First-principles data

| Crystal | Case | Method | Result |
|---|---|---|---|
| the transition state of the gas-phase protolysis In(CH3)Cl2 + HCl → InCl3 + CH4 | singlet path | ωB97X-D3(BJ) | d(In–C) of the breaking bond 2.25 Å; Mayer bond order of the breaking In–C bond 0.71; d(H–Cl) of the breaking bond 1.52 Å; Mayer bond order of the breaking H–Cl bond 0.53; forming In–Cl bond length 2.57 Å; forming-bond In-Cl Mayer BO 0.49 |
| the gas-phase protolysis In(CH3)3 + CH3CH(CH3)OH → In(CH3CH(CH3)O)(CH3)2 + CH4 | - | ωB97X-D3(BJ) | In–C interatomic distance for the bond that reacts in the first reactant 2.15 Å; Mayer's bond order for the reacting indium-carbon bond in the first-listed reactant 1.03; In partial charge in the first reactant (Hirshfeld scheme) 0.60 e; length of the reacting H–O bond in the second reactant 0.96 Å; Mayer bond order of the reacting H-O bond in the second reactant 0.98 |
| TS for the homogeneous vapor-phase exchange of ligands that converts InH$_2$(CH$_3$) and SiH$_4$ into InH$_3$ and SiH$_3$CH$_3$ | reaction path with spin multiplicity 1 | ωB97X-D3(BJ) | d(In–C) of the breaking bond 2.35 Å; Mayer bond order of the breaking In–C bond 0.46; d(Si–H) of the breaking bond 1.70 Å; Mayer bond order of the breaking Si–H bond 0.49; forming In–H bond length 1.84 Å; forming-bond In-H Mayer BO 0.42 |